First-principles data

At the PBEsol level, a (10-10)-oriented surface of trigonal InGeO3 (#162) (9.2 Å film) shows an E_surf of 1.04 J/m². At the HSE06 level, a (0 0 1)-oriented surface of orthorhombic Ta5Nb6Pd (#71) (6.9 Å film) (remark: doubtful: it includes the strain energy of another functional's geometry) shows an E_surf of 2.85 J/m². At the PET-OMAD-S (machine-learned potential) level, a (0 0 1)-oriented surface of triclinic Cs2Hg3Ge2S8 (#2) (8.5 Å film) shows an E_surf of 0.30 J/m². According to N12, a (1 0 0)-oriented surface of tetragonal SrPtCuAs2 (#129) (8.7 Å film) (remark: doubtful: it includes the strain energy of another functional's geometry) has an E_surf of 0.76 J/m². At the HSE06 level, the (001) surface of RuGeSi (P4/nmm) (5.4 Å film) (remark: doubtful: it includes the strain energy of another functional's geometry) shows an E_surf of 1.23 J/m². At the rev-vdW-DF2 level, a (1 0 1)-oriented surface of tetragonal Hf2PdH2 (#139) (12.2 Å film) (remark: doubtful: it includes the strain energy of another functional's geometry) shows an E_surf of 2.10 J/m². According to vdW-DF, a (10-10)-oriented surface of hexagonal Sc3Au2CuZn3 (#189) (6.1 Å film) (remark: doubtful: it includes the strain energy of another functional's geometry) has an E_surf of 1.56 J/m². According to HSE12s, a (1 0 0)-oriented surface of orthorhombic Mg3S2Se (#71) (5.6 Å film) (remark: doubtful: it includes the strain energy of another functional's geometry) has an E_surf of 1.06 J/m². According to BEEF-vdW, a (1 0 1)-oriented surface of tetragonal Nb5Ga3 (#140) (11.3 Å film) (remark: doubtful: it includes the strain energy of another functional's geometry) has an E_surf of 2.17 J/m². In the lab, InAs (F-43m) shows a surface energy of 0.43 J/m² (single crystal, (110) face, indentation). According to PBEsol+D3(BJ), a (0 0 1)-oriented surface of tetragonal indium arsenide (#136) (4.3 Å film) (remark: doubtful: it includes the strain energy of another functional's geometry) has an E_surf of 0.69 J/m². At the HSE06 level, the (11-20) surface of RbEuS2 (R-3m) (8.3 Å film) (remark: doubtful: it includes the strain energy of another functional's geometry) shows an E_surf of 0.59 J/m². According to HSE06, a (1 0 0)-oriented surface of monoclinic KBiO2 (#15) (9.6 Å film) has an E_surf of 0.43 J/m². According to PET-OMat-S (machine-learned potential), a (11-20)-oriented surface of hexagonal WMo2CrN4 (#187) (4.2 Å film) has an E_surf of 2.23 J/m². According to r2SCAN, the (10-10) surface of Ti2CSb (P63/mmc) (11.1 Å film) has an E_surf of 2.16 J/m². According to HSE06, the (11-20) surface of SrPtZn (P-6m2) (4.3 Å film) (remark: doubtful: it includes the strain energy of another functional's geometry) has an E_surf of 0.74 J/m². At the WC level, the (10-10) surface of YPdZn (P-62m) (18.7 Å film) (remark: doubtful: it includes the strain energy of another functional's geometry) shows an E_surf of 1.66 J/m².